r²SCAN + SOC predicts that Y4Ti2Nb2O15 [Imm2] has a valence spin splitting of 0.00 meV and a conduction spin splitting of 0.00 meV.
r2SCAN predicts that Mn2VGa [Fm-3m] has an interband ε2 (3 eV) of 20 and an interband ε2 (5 eV) of 8.4.
r2SCAN gives HfTaSb [I4/mmm] a calculated band gap of 0.00 eV.
r2SCAN predicts that Zr2CuAl2 [C2/m] has an interband ε2 (3 eV) of 10 and an interband ε2 (5 eV) of 9.8.
r²SCAN shifted to the HSE06 gap + SOC gives TlNpTiO6 [P312] a refractive index at long wavelengths of 2.24, an electronic permittivity of 5.03, a refractive index at 589 nm of 2.53, a birefringence at long wavelengths of 0.181, a birefringence at 589 nm of 0.111 and an onset of direct absorption at 1 per μm of 2.10 eV.
r2SCAN predicts that CuAu3Zn2 [Cmmm] has a states at the Fermi level per eV per atom of its element (Cu 3d) of 0.10, a states at the Fermi level per eV per atom of its element (Au 5d) of 0.065 and a states at the Fermi level per eV per atom of its element (Zn 3d) of 0.006.
r²SCAN shifted to the HSE06 gap predicts that CsAsBrF3 [P-1] has a refractive index at long wavelengths of 1.68, an electronic permittivity of 2.84, a refractive index at 589 nm of 1.72, a birefringence at long wavelengths of 0.146, a birefringence at 589 nm of 0.169 and a Abbe number of 28.
r²SCAN+U gives Tl2MoF5 [C2/c] an electron mass (along b) of 0.55 m_e, an electron mass (at 5° from the normal to the bc plane) of 0.56 m_e and an electron mass (at 5° from c) of 0.71 m_e.
r2SCAN gives Rh2CuSb [I4/mmm] an interband ε2 (0.5 eV) of 12, an interband ε2 (0.75 eV) of 12, an interband ε2 (1 eV) of 17, an interband ε2 (1.25 eV) of 19, an interband ε2 (1.5 eV) of 18 and an interband ε2 (2 eV) of 17.
r2SCAN gives Sr2Ni3Si2 [Pmma] an elastic constant (C11) of 95.7 GPa, an elastic constant (C12) of 59.6 GPa, an elastic constant (C13) of 64.3 GPa, an elastic constant (C22) of 165 GPa, an elastic constant (C23) of 38.3 GPa and an elastic constant (C33) of 110 GPa.
r²SCAN+rVV10 gives Cs2TaBr4F2 [C2/m] a mean electron mass of 20.00 m_e.
r2SCAN predicts that SrGa2O4 [P21/c] has a mean Bader charge (Sr) of 1.66 e, a mean Bader charge (Ga) of 1.90 e and a mean Bader charge (O) of -1.37 e.
r²SCAN+rVV10 predicts that C11H12N2O2 [P-1] has an energy of formation of -0.11 eV/atom.
r2SCAN predicts that V6Mo5Si [Immm] has a mean Bader charge (V) of 0.70 e, a mean Bader charge (Mo) of -0.61 e and a mean Bader charge (Si) of -1.10 e.
r2SCAN gives La2NiPd [P2_1/m] an electrons per atom (filled shells, Pd 4d) of 9.2 and a band centre from the Fermi level (filled shells, Pd 4d) of -3.56 eV.
r2SCAN gives Fe3Co4 [I4/mmm] a bulk modulus of 203 GPa.